First-principles data

tungsten pentoxide in C2/c | r2SCAN meta-GGA | net magnetic moment: 0.00 μB/atom
CaBiMgO2(AsO4) in Pnma | r2SCAN meta-GGA | net magnetic moment: 0.00 μB/atom
Y3InS6 in Ia-3 | r2SCAN meta-GGA | net magnetic moment: 0.00 μB/atom
K2ZnSi4 in P-4m2 | HSE06 hybrid DFT | net magnetic moment: 0.00 μB/atom